Simulation summary

Compound; Symmetry; System; measured; Method; Remark; Result
Pb4 Se1 Te3; C2/m; -; -; r²SCAN; -; "a-axis length 7.894 Å; b 4.558 Å; c lattice constant 29.86 Å"
SrYPt2P2; P-3m1; -; -; MGGAC; -; D(E) averaged from about 0.4 eV below to about 0.4 eV above E_F 0.236 states/eV per atom
B20 CoSi; -; Be replacing Si, 12.5% Be doping; -; GGA-PBEsol; doubtful: the moment doesn't fit the electron count, so bands are partly filled on this k-mesh; calculated ε(lowest unoccupied) − ε(highest occupied) 0.000 eV
Hf1 Mg1 Zn1 Zr1(110) surface; P4mm; d_slab = 10.9 Å; -; BLYP; -; work function φ 2.75 eV
N1 Te1 Ti3; Cmcm; W replacing Ti (site 2 of 2), 1-in-18 replacement; -; r²SCAN; -; "a-axis length 3.382 Å; b 11.16 Å; c lattice constant 7.988 Å; average bond length at the dopant site (2 nearest neighbors) 2.176 Å; relative variation of the volume per atom 0.189 %"
Sr2RuCuO6; I4/m; (100) surface, 7.9 Å film; -; GGA-PBEsol; -; "D(E) averaged from about 0.2 eV below to about 0.2 eV above E_F 0.389 states/eV per atom; spin polarization near the Fermi level -1.77 %"
Mg2 Sr1 Y1; P4/mmm; neutral Y-on-Sr antisite defect, relative to the pure elements, supercell of 32 atoms; -; PET-OMat-S (machine-learned potential); -; formation enthalpy 0.08 eV
Zr4VCN4; I4mm; -; -; r²SCAN; -; calculated band-gap energy 0.00 eV
Fr2MgS2; Ibam; Te substituting for S, 1 in 12; -; PET-MAD-S 1.6+D3(BJ) (machine-learned potential); -; energy of substitution 0.82 eV
Ba3 C3 Ir1 N3(0001) surface; P6_3/m; d_slab = 5.7 Å; -; r²SCAN; -; valence band maximum below the vacuum level 1.96 eV
Ge2 W1; I4/mmm; Sn replacing W, 1-in-9 replacement; -; HSE; -; D(E) averaged from about 0.4 eV below to about 0.4 eV above E_F 0.242 states/eV per atom
Se(111) surface; Pm-3m; d_slab = 6.4 Å; Se (P3121): mean surface energy 0.291 J/m² (sessile drop); r²SCAN; -; surface energy 0.69 J/m^2
Cd1 Hg1 Te4 Zn2; Pm; -; -; PET-MAD-S 1.6 (machine-learned potential); -; formation energy from the elements -0.47 eV per atom
Au2In6Sn; P-3m1; (10-10) surface, 8.0 Å film; -; GGA-PBEsol; -; surface energy 0.66 J/m^2
wurtzite-stannite Cu2HgSiS4; -; Mo replacing Si, 1-in-4 replacement; -; HSE; -; "calculated largest E_g near the Fermi energy 1.271 eV; calculated ε(lowest unoccupied) − ε(highest occupied) 1.271 eV; net spin magnetisation per cell 2 μ_B; largest on-site spin moment 1.537 μ_B"
Ca1 F1 N1 Sr1(11-20) surface; R3m; d_slab = 9.0 Å; -; GGA-PBEsol; -; electron affinity 1.88 eV
F5 Ga1 Sn1; C2/c; Bi replacing Sn, 1-in-4 replacement; -; AM05; -; "net spin magnetisation per cell 1 μ_B; largest on-site spin moment 0.501 μ_B"
Br2 Pb3 S2; -; (001)-oriented film, around 8 Å in thickness, indices relative to the ordered structure's axes, outermost Br exchanged for Cl; -; WC; -; electron affinity 3.58 eV
Al1 Lu1 Mg1 O4(11-20) surface; R3m; d_slab = 5.0 Å; -; HSE; -; electron affinity 1.71 eV
Cu2 La4 O1; I4/mmm; S replacing O, 1-in-5 replacement; -; r²SCAN; -; energy of substitution 2.69 eV
Ge3 Sr5; I4/mcm; -; -; r2SCAN+SOC; -; D(E) averaged from about 0.4 eV below to about 0.4 eV above E_F 0.422 states/eV per atom
Y5PtS4; I4/mmm; -; -; GGA-PBEsol; -; "a-axis length 3.901 Å; c lattice constant 27.75 Å"
Ga1 In1 Mn2 O6; R3; Cl replacing O (3-fold site), 1-in-24 replacement; -; N12; -; "net spin magnetisation per cell 33 μ_B; largest on-site spin moment 4.278 μ_B"
Cr3Si-type Mo3Sn; -; In replacing Sn, 1-in-8 replacement; -; HSE; -; D(E) averaged from about 0.4 eV below to about 0.4 eV above E_F 0.454 states/eV per atom
CeC3O6H3; R3m; -; -; GGA-PBEsol; -; "D(E) averaged from about 0.4 eV below to about 0.4 eV above E_F 0.506 states/eV per atom; spin polarization near the Fermi level 93.05 %; largest on-site spin moment 0.925 μ_B"
Co3 Ni1(100) surface; Pmmn; d_slab = 4.0 Å; -; HSE; doubtful: the cells may be in different spin or electronic states, so their differences needn't come from the stated change; net magnetic moment μ 1.73 μ_B/atom
C1 Ga1 N1 Sc3; P-3m1; Ge replacing Ga, 1-in-6 replacement; -; HSE; -; D(E) averaged from about 0.4 eV below to about 0.4 eV above E_F 0.361 states/eV per atom
Li1 Nb4 O6; Pmmm; -; -; r²SCAN; -; D(E) averaged from about 0.4 eV below to about 0.4 eV above E_F 0.246 states/eV per atom
Ti2MnFePt2Al2; P-4m2; Co substituting for Fe, 1 in 4; -; GGA-PBEsol; -; "a-axis length 4.237 Å; c lattice constant 6.001 Å; average bond length at the dopant site (8 nearest neighbors) 2.600 Å; relative variation of the volume per atom 0.175 %"
BaSrTe2; P4/mmm; (110) surface, 13.6 Å film; -; DFT-LDA; -; electron affinity 2.95 eV
Ba1 In1 Pt2; P6_3/mmc; Sr replacing Ba, 1-in-8 replacement; -; DFT-LDA; doubtful: it includes the strain energy of another functional's geometry; energy of substitution 0.03 eV
Ta15Nb; Cmmm; Mo substituting for Ta (site 2 of 7), 1 in 45; -; r²SCAN; -; D(E) averaged from about 0.4 eV below to about 0.4 eV above E_F 1.271 states/eV per atom